Formula	Space group	System	Theory	Result
PtTa	-	(110)-oriented slab, approximately 9 Å in thickness, {11-22}-oriented in the parent hexagonal frame, palladium in place of the outermost platinum	WC	DOS near EF (about ±0.2 eV) 0.795 states/eV per atom
Rh₄La₂MgSi₃	P4̄m2	neutral antisite Rh on the Si sublattice (5-fold site), cell size N_atoms = 30	r²SCAN	DOS near EF (about ±0.4 eV) 0.521 states/eV per atom